Simulation summary

orthorhombic YSc5Al6 (Immm, No. 71) by r2SCAN -> shortest Sc–Al distance 2.88 angstrom, shortest Y–Al distance 3.03 angstrom
orthorhombic RuI3Cl (Cmcm, No. 63) by r2SCAN+rVV10 -> average partial charge on ruthenium by Bader partitioning 0.72 e, average partial charge on iodine by Bader partitioning -0.07 e, average partial charge on chlorine by Bader partitioning -0.52 e
CaIn2Ga (I4/mmm) by r2SCAN -> interband part of Im ε(ω) at a photon energy of 3 eV 8.2, interband part of Im ε(ω) at a photon energy of 5 eV 3.6
NdCo2As2 (I4/mmm) by r2SCAN -> plasma energy 4.17 eV, Fermi-surface rms average of vF 5.40 ×10⁵ m/s, λ × ρ0 16.0 ×10⁻¹⁶ Ω m², minimum plasma frequency 3.77 eV, Drude plasma energy (maximum over directions) 4.89 eV, figure of merit ρλ along the optimal transport axis 11.6 ×10⁻¹⁶ Ω m²
tetragonal La2ZrAu3Al4 (P-4m2, No. 115) by r2SCAN -> formation energy per atom -0.7 eV per atom
K2Au2PaTe4 (C2/m) by r2SCAN+rVV10 -> electron occupation of the 3p subshell per potassium atom 6.0, K 3p-band center vs. VBM (occupied states) -14.59 eV, electron occupation of the 5d subshell per gold atom 9.7, Au 5d-band center vs. VBM (occupied states) -4.54 eV, electron occupation of the 6d subshell per protactinium atom 2.7, electron occupation of the 5f subshell per protactinium atom 1.9
tetragonal La2MnPd3P4 (P-4m2, No. 115) by r2SCAN -> electronic density of states at the Fermi level N(EF) 0.32 per eV per atom
orthorhombic ZrIr6Al5 (Cmmm, No. 65) by r2SCAN -> resistivity × MFP, worst axis 35.3 ×10⁻¹⁶ Ω m²